Relaxed structures from a DFT study of AlH(CH3) adsorbed on Al-terminated Al3Ti(110) precovered with 17.1 Al per nm²

They can include metastable forms and reference structures, such as a clean host or a free molecule. Learned potentials proposed many of the starting structures, and made any amorphous part.

A slab (Al91CH4Ti18), relaxed in rev-vdW-DF2 with the first 48 atoms held:
114
Lattice="10.842 0 0 -2.7105 12.9145 0 0 0 27.5" pbc="T T F"
Al 1.355 2.152 6
Al 4.066 2.152 6
Al 6.776 2.152 6
Al 9.487 2.152 6
Al -1.355 6.457 6
Al 1.355 6.457 6
Al 4.066 6.457 6
Al 6.776 6.457 6
Al -1.355 10.762 6
Al 1.355 10.762 6
Al 4.066 10.762 6
Al 6.776 10.762 6
Al 0 0 7.355
Ti 2.711 0 7.355
Al 5.421 0 7.355
Ti 8.132 0 7.355
Ti 0 4.305 7.355
Al 2.71 4.305 7.355
Ti 5.421 4.305 7.355
Al 8.132 4.305 7.355
Al 0 8.61 7.355
Ti 2.711 8.61 7.355
Al 5.421 8.61 7.355
Ti 8.131 8.61 7.355
Al 1.355 2.152 8.71
Al 4.066 2.152 8.71
Al 6.776 2.152 8.71
Al 9.487 2.152 8.71
Al -1.355 6.457 8.71
Al 1.355 6.457 8.71
Al 4.066 6.457 8.71
Al 6.776 6.457 8.71
Al -1.355 10.762 8.71
Al 1.355 10.762 8.71
Al 4.066 10.762 8.71
Al 6.776 10.762 8.71
Ti 0 0 10.066
Al 2.711 0 10.066
Ti 5.421 0 10.066
Al 8.132 0 10.066
Al 0 4.305 10.066
Ti 2.71 4.305 10.066
Al 5.421 4.305 10.066
Ti 8.132 4.305 10.066
Ti 0 8.61 10.066
Al 2.711 8.61 10.066
Ti 5.421 8.61 10.066
Al 8.131 8.61 10.066
Al 1.351 2.144 11.4
Al 4.068 2.147 11.412
Al 9.484 2.149 11.409
Al 6.77 2.151 11.411
Al 1.352 6.457 11.412
Al 4.067 6.466 11.409
Al 6.771 6.461 11.412
Al 9.483 6.456 11.407
Al -1.354 10.762 11.413
Al 1.355 10.76 11.418
Al 4.064 10.763 11.412
Al 6.774 10.762 11.41
Ti -0.011 4.299 12.693
Ti 5.409 4.308 12.719
Ti 2.711 8.597 12.746
Ti 8.129 8.609 12.71
Ti 5.421 12.909 12.72
Ti 2.711 0.014 12.753
Al 2.698 4.297 12.794
Al 8.12 4.303 12.841
Al -0.005 8.618 12.868
Al 5.424 8.624 12.865
Al 2.715 12.885 12.864
Al 8.128 12.89 12.857
Al 4.069 2.147 14.137
Al 6.782 2.131 14.125
Al 9.489 2.131 14.124
Al 1.355 2.161 14.112
Al 1.36 6.425 14.146
Al -1.355 6.45 14.117
Al 4.073 6.459 14.118
Al 6.777 6.466 14.127
Al 4.067 10.74 14.138
Al 6.776 10.737 14.137
Al -1.349 10.76 14.138
Al 1.358 10.748 14.155
Al 0.01 4.29 15.486
Al 2.744 4.298 15.542
Al 5.493 4.28 15.497
Al 8.155 8.587 15.507
Al 5.411 12.855 15.523
Al 2.71 0.04 15.585
Al 2.745 8.551 15.592
Al 8.184 4.25 15.685
Al 8.124 12.862 15.726
Al 5.437 8.504 15.826
Al 0.032 8.584 15.758
Al 2.706 12.869 15.764
Al 1.341 2.16 16.923
Al -1.308 6.4 16.944
Al 1.383 6.362 16.938
Al 6.871 6.389 16.944
Al 6.794 2.113 16.958
Al 9.495 2.111 16.959
Al 4.094 2.199 16.97
Al -1.352 10.731 16.966
Al 1.358 10.738 16.985
Al 4.079 10.693 16.973
Al 6.778 10.703 16.982
Al 4.183 6.209 17.089
Al 2.623 4.319 18.374
H 4.167 5.119 18.513
H 0.824 3.942 20.184
C 1.892 4.204 20.205
H 2.003 5.169 20.724
H 2.424 3.434 20.785

A slab (Al91CH4Ti18), relaxed in rev-vdW-DF2 with the first 48 atoms held:
114
Lattice="10.842 0 0 -2.7105 12.9145 0 0 0 27.5" pbc="T T F"
Al 1.355 2.152 6
Al 4.066 2.152 6
Al 6.776 2.152 6
Al 9.487 2.152 6
Al -1.355 6.457 6
Al 1.355 6.457 6
Al 4.066 6.457 6
Al 6.776 6.457 6
Al -1.355 10.762 6
Al 1.355 10.762 6
Al 4.066 10.762 6
Al 6.776 10.762 6
Al 0 0 7.355
Ti 2.711 0 7.355
Al 5.421 0 7.355
Ti 8.132 0 7.355
Ti 0 4.305 7.355
Al 2.71 4.305 7.355
Ti 5.421 4.305 7.355
Al 8.132 4.305 7.355
Al 0 8.61 7.355
Ti 2.711 8.61 7.355
Al 5.421 8.61 7.355
Ti 8.131 8.61 7.355
Al 1.355 2.152 8.71
Al 4.066 2.152 8.71
Al 6.776 2.152 8.71
Al 9.487 2.152 8.71
Al -1.355 6.457 8.71
Al 1.355 6.457 8.71
Al 4.066 6.457 8.71
Al 6.776 6.457 8.71
Al -1.355 10.762 8.71
Al 1.355 10.762 8.71
Al 4.066 10.762 8.71
Al 6.776 10.762 8.71
Ti 0 0 10.066
Al 2.711 0 10.066
Ti 5.421 0 10.066
Al 8.132 0 10.066
Al 0 4.305 10.066
Ti 2.71 4.305 10.066
Al 5.421 4.305 10.066
Ti 8.132 4.305 10.066
Ti 0 8.61 10.066
Al 2.711 8.61 10.066
Ti 5.421 8.61 10.066
Al 8.131 8.61 10.066
Al 4.063 2.149 11.409
Al 6.771 2.144 11.4
Al 9.489 2.147 11.411
Al 1.349 2.151 11.411
Al -1.354 6.466 11.409
Al 1.35 6.461 11.412
Al 4.062 6.456 11.407
Al 6.773 6.457 11.412
Al -1.357 10.763 11.412
Al 1.353 10.761 11.41
Al 4.067 10.762 11.413
Al 6.776 10.76 11.418
Ti -0.012 4.308 12.719
Ti 5.41 4.299 12.693
Ti 2.708 8.609 12.71
Ti 8.132 8.597 12.746
Ti 0 12.909 12.72
Ti 8.132 0.014 12.753
Al 2.699 4.303 12.841
Al 8.119 4.296 12.794
Al 0.003 8.624 12.865
Al 5.416 8.618 12.868
Al 2.707 12.89 12.858
Al 8.136 12.884 12.864
Al 1.362 2.13 14.125
Al 4.068 2.131 14.124
Al 9.49 2.147 14.137
Al 6.776 2.16 14.112
Al 4.066 6.45 14.117
Al 6.781 6.424 14.146
Al -1.348 6.459 14.118
Al 1.356 6.466 14.127
Al -1.354 10.739 14.138
Al 1.355 10.736 14.137
Al 4.072 10.76 14.138
Al 6.778 10.748 14.155
Al 0.072 4.279 15.497
Al 5.432 4.289 15.486
Al 8.165 4.297 15.542
Al 2.733 8.586 15.506
Al -0.01 12.854 15.523
Al 8.131 0.04 15.585
Al 8.165 8.55 15.591
Al 2.764 4.248 15.685
Al 2.703 12.862 15.727
Al 0.015 8.502 15.828
Al 5.452 8.583 15.758
Al 8.127 12.868 15.764
Al 6.763 2.161 16.924
Al 1.45 6.387 16.944
Al 4.113 6.399 16.943
Al 6.804 6.36 16.939
Al 1.373 2.112 16.958
Al 4.075 2.11 16.959
Al 9.516 2.196 16.97
Al -1.342 10.691 16.974
Al 1.357 10.702 16.982
Al 4.069 10.73 16.966
Al 6.778 10.737 16.985
Al -1.237 6.206 17.089
Al 8.044 4.318 18.377
H 9.591 5.112 18.51
H 6.257 3.952 20.205
C 7.327 4.207 20.214
H 7.45 5.171 20.731
H 7.861 3.434 20.788

A slab (Al91CH4Ti18), relaxed in rev-vdW-DF2 with the first 48 atoms held:
114
Lattice="10.842 0 0 -2.7105 12.9145 0 0 0 27.5" pbc="T T F"
Al 1.355 2.152 6
Al 4.066 2.152 6
Al 6.776 2.152 6
Al 9.487 2.152 6
Al -1.355 6.457 6
Al 1.355 6.457 6
Al 4.066 6.457 6
Al 6.776 6.457 6
Al -1.355 10.762 6
Al 1.355 10.762 6
Al 4.066 10.762 6
Al 6.776 10.762 6
Al 0 0 7.355
Ti 2.711 0 7.355
Al 5.421 0 7.355
Ti 8.132 0 7.355
Ti 0 4.305 7.355
Al 2.71 4.305 7.355
Ti 5.421 4.305 7.355
Al 8.132 4.305 7.355
Al 0 8.61 7.355
Ti 2.711 8.61 7.355
Al 5.421 8.61 7.355
Ti 8.131 8.61 7.355
Al 1.355 2.152 8.71
Al 4.066 2.152 8.71
Al 6.776 2.152 8.71
Al 9.487 2.152 8.71
Al -1.355 6.457 8.71
Al 1.355 6.457 8.71
Al 4.066 6.457 8.71
Al 6.776 6.457 8.71
Al -1.355 10.762 8.71
Al 1.355 10.762 8.71
Al 4.066 10.762 8.71
Al 6.776 10.762 8.71
Ti 0 0 10.066
Al 2.711 0 10.066
Ti 5.421 0 10.066
Al 8.132 0 10.066
Al 0 4.305 10.066
Ti 2.71 4.305 10.066
Al 5.421 4.305 10.066
Ti 8.132 4.305 10.066
Ti 0 8.61 10.066
Al 2.711 8.61 10.066
Ti 5.421 8.61 10.066
Al 8.131 8.61 10.066
Al 1.355 2.154 11.409
Al 4.069 2.153 11.413
Al 6.777 2.153 11.413
Al 9.486 2.151 11.416
Al 6.783 6.449 11.401
Al -1.354 6.453 11.408
Al 1.359 6.455 11.411
Al 4.065 6.452 11.41
Al -1.35 10.762 11.407
Al 1.362 10.765 11.412
Al 4.062 10.771 11.409
Al 6.777 10.762 11.41
Ti 2.714 0.002 12.71
Ti -0.002 4.299 12.718
Ti 2.722 8.612 12.719
Ti 8.143 8.604 12.693
Ti 5.419 12.902 12.749
Ti 5.422 4.32 12.755
Al 0.011 8.609 12.84
Al 5.433 8.602 12.795
Al 0.006 0.004 12.87
Al 5.418 0.021 12.861
Al 2.707 4.282 12.863
Al 8.133 4.277 12.859
Al 1.354 2.143 14.132
Al 4.071 2.145 14.142
Al 6.77 2.142 14.146
Al 9.479 2.123 14.147
Al 1.351 6.438 14.126
Al 9.486 6.44 14.123
Al 4.062 6.455 14.139
Al 6.777 6.466 14.111
Al 6.774 10.727 14.146
Al -1.355 10.758 14.117
Al 1.353 10.773 14.124
Al 4.059 10.765 14.117
Al 0.007 4.262 15.52
Al 2.647 8.599 15.498
Al 5.394 8.601 15.547
Al 8.126 8.587 15.485
Al -0.017 12.902 15.504
Al 5.428 4.337 15.587
Al 5.384 12.848 15.598
Al 8.137 4.238 15.739
Al -0.044 8.568 15.682
Al 2.72 4.282 15.753
Al 2.694 12.85 15.815
Al 8.103 12.868 15.756
Al 6.8 6.456 16.921
Al -1.392 10.698 16.94
Al 1.272 10.725 16.944
Al 6.756 10.654 16.945
Al 1.352 2.112 16.977
Al 4.062 2.128 16.973
Al 6.768 2.101 16.979
Al 9.49 2.105 16.984
Al 1.341 6.44 16.953
Al 9.485 6.417 16.963
Al 4.045 6.511 16.978
Al 3.953 10.535 17.081
Al 5.498 8.628 18.378
H 3.964 9.444 18.507
H 7.283 8.236 20.205
C 6.216 8.504 20.215
H 6.106 9.469 20.734
H 5.673 7.737 20.788

A slab (Al91CH4Ti18), relaxed in rev-vdW-DF2 with the first 48 atoms held:
114
Lattice="10.842 0 0 -2.7105 12.9145 0 0 0 27.5" pbc="T T F"
Al 1.355 2.152 6
Al 4.066 2.152 6
Al 6.776 2.152 6
Al 9.487 2.152 6
Al -1.355 6.457 6
Al 1.355 6.457 6
Al 4.066 6.457 6
Al 6.776 6.457 6
Al -1.355 10.762 6
Al 1.355 10.762 6
Al 4.066 10.762 6
Al 6.776 10.762 6
Al 0 0 7.355
Ti 2.711 0 7.355
Al 5.421 0 7.355
Ti 8.132 0 7.355
Ti 0 4.305 7.355
Al 2.71 4.305 7.355
Ti 5.421 4.305 7.355
Al 8.132 4.305 7.355
Al 0 8.61 7.355
Ti 2.711 8.61 7.355
Al 5.421 8.61 7.355
Ti 8.131 8.61 7.355
Al 1.355 2.152 8.71
Al 4.066 2.152 8.71
Al 6.776 2.152 8.71
Al 9.487 2.152 8.71
Al -1.355 6.457 8.71
Al 1.355 6.457 8.71
Al 4.066 6.457 8.71
Al 6.776 6.457 8.71
Al -1.355 10.762 8.71
Al 1.355 10.762 8.71
Al 4.066 10.762 8.71
Al 6.776 10.762 8.71
Ti 0 0 10.066
Al 2.711 0 10.066
Ti 5.421 0 10.066
Al 8.132 0 10.066
Al 0 4.305 10.066
Ti 2.71 4.305 10.066
Al 5.421 4.305 10.066
Ti 8.132 4.305 10.066
Ti 0 8.61 10.066
Al 2.711 8.61 10.066
Ti 5.421 8.61 10.066
Al 8.131 8.61 10.066
Al 1.355 2.154 11.411
Al 4.064 2.15 11.409
Al 6.779 2.151 11.408
Al 9.488 2.153 11.412
Al -1.354 6.457 11.408
Al 1.357 6.455 11.409
Al 4.068 6.456 11.409
Al 6.778 6.459 11.406
Al -1.358 10.767 11.404
Al 1.356 10.761 11.407
Al 4.067 10.762 11.407
Al 6.78 10.763 11.41
Ti 0.003 4.308 12.729
Ti 5.423 4.298 12.714
Ti 2.716 8.607 12.716
Ti 8.138 8.612 12.704
Ti -0.007 12.913 12.737
Ti 5.425 12.911 12.72
Al 5.421 0.004 12.849
Al 0.001 8.607 12.821
Al 5.428 8.612 12.839
Al 10.836 0.015 12.879
Al 2.712 4.288 12.858
Al 8.132 4.296 12.876
Al 4.067 2.144 14.137
Al 9.496 2.147 14.139
Al 1.352 2.153 14.139
Al 6.787 2.154 14.13
Al 4.076 6.445 14.131
Al -1.348 6.458 14.141
Al 1.373 6.45 14.123
Al 6.779 6.454 14.118
Al -1.351 10.764 14.108
Al 1.371 10.769 14.114
Al 4.074 10.765 14.121
Al 6.78 10.767 14.134
Al 8.157 8.631 15.421
Al 8.178 0.019 15.523
Al 0.023 4.286 15.541
Al 5.428 4.264 15.505
Al 2.749 8.619 15.523
Al 2.745 0.063 15.562
Al 0.07 8.609 15.62
Al 5.469 0.023 15.712
Al 2.72 4.297 15.747
Al 5.427 8.583 15.712
Al 8.161 4.293 15.764
Al -2.657 12.894 15.836
Al 6.733 6.36 16.911
Al 1.424 10.799 16.911
Al 4.087 10.761 16.943
Al 6.76 10.796 16.922
Al 6.802 2.147 16.977
Al 9.514 2.149 16.978
Al 1.382 2.161 16.991
Al 4.095 2.169 16.985
Al 4.052 6.449 16.969
Al -1.312 6.462 16.954
Al 1.375 6.475 16.957
Al -1.285 10.689 17.019
Al 8.111 8.612 18.133
H -1.277 9.542 18.383
H 6.148 8.327 19.798
C 7.227 8.508 19.898
H 7.378 9.456 20.439
H 7.666 7.691 20.491

A slab (Al91CH4Ti18), relaxed in rev-vdW-DF2 with the first 48 atoms held:
114
Lattice="10.842 0 0 -2.7105 12.9145 0 0 0 27.5" pbc="T T F"
Al 1.355 2.152 6
Al 4.066 2.152 6
Al 6.776 2.152 6
Al 9.487 2.152 6
Al -1.355 6.457 6
Al 1.355 6.457 6
Al 4.066 6.457 6
Al 6.776 6.457 6
Al -1.355 10.762 6
Al 1.355 10.762 6
Al 4.066 10.762 6
Al 6.776 10.762 6
Al 0 0 7.355
Ti 2.711 0 7.355
Al 5.421 0 7.355
Ti 8.132 0 7.355
Ti 0 4.305 7.355
Al 2.71 4.305 7.355
Ti 5.421 4.305 7.355
Al 8.132 4.305 7.355
Al 0 8.61 7.355
Ti 2.711 8.61 7.355
Al 5.421 8.61 7.355
Ti 8.131 8.61 7.355
Al 1.355 2.152 8.71
Al 4.066 2.152 8.71
Al 6.776 2.152 8.71
Al 9.487 2.152 8.71
Al -1.355 6.457 8.71
Al 1.355 6.457 8.71
Al 4.066 6.457 8.71
Al 6.776 6.457 8.71
Al -1.355 10.762 8.71
Al 1.355 10.762 8.71
Al 4.066 10.762 8.71
Al 6.776 10.762 8.71
Ti 0 0 10.066
Al 2.711 0 10.066
Ti 5.421 0 10.066
Al 8.132 0 10.066
Al 0 4.305 10.066
Ti 2.71 4.305 10.066
Al 5.421 4.305 10.066
Ti 8.132 4.305 10.066
Ti 0 8.61 10.066
Al 2.711 8.61 10.066
Ti 5.421 8.61 10.066
Al 8.131 8.61 10.066
Al 1.355 2.154 11.408
Al 4.065 2.15 11.414
Al 6.777 2.15 11.412
Al 9.487 2.153 11.409
Al -1.355 6.457 11.41
Al 1.356 6.458 11.412
Al 4.066 6.458 11.411
Al 6.776 6.458 11.411
Al -1.357 10.765 11.403
Al 1.355 10.76 11.402
Al 4.066 10.76 11.404
Al 6.777 10.765 11.402
Ti 0.001 4.306 12.712
Ti 5.42 4.304 12.713
Ti 2.711 8.62 12.72
Ti 8.132 8.612 12.72
Ti -0.004 12.909 12.721
Ti 5.424 12.909 12.721
Al -0.001 0.009 12.833
Al 2.71 4.311 12.859
Al 8.132 4.307 12.86
Al 0.001 8.604 12.857
Al 5.421 8.604 12.857
Al 2.711 12.911 12.853
Al 1.354 2.166 14.128
Al 4.062 2.16 14.138
Al 6.78 2.158 14.138
Al 9.488 2.165 14.128
Al 6.777 6.447 14.135
Al 1.357 6.458 14.134
Al 4.066 6.457 14.134
Al 9.486 6.45 14.136
Al -1.358 10.77 14.109
Al 1.356 10.758 14.12
Al 4.066 10.758 14.12
Al 6.779 10.77 14.109
Al 2.704 0.011 15.525
Al 8.137 0.007 15.525
Al 0.003 4.312 15.518
Al 5.421 4.307 15.518
Al 2.712 8.635 15.522
Al 8.132 8.604 15.515
Al 5.42 0.04 15.687
Al 0 0.052 15.674
Al 2.713 4.309 15.742
Al 8.133 4.305 15.744
Al -0.008 8.592 15.725
Al 5.433 8.588 15.726
Al -1.396 10.806 16.93
Al 1.278 10.777 16.922
Al 4.142 10.773 16.917
Al 6.816 10.804 16.935
Al 1.355 2.165 16.975
Al 4.065 2.159 16.977
Al 6.776 2.156 16.98
Al 9.488 2.162 16.97
Al -1.353 6.456 16.98
Al 1.357 6.462 16.968
Al 4.068 6.457 16.973
Al 6.778 6.453 16.976
Al 2.713 10.826 19.205
H 2.716 8.243 19.507
H 2.715 12.25 19.94
C 2.714 9.113 20.181
H 1.825 9.041 20.827
H 3.602 9.043 20.83
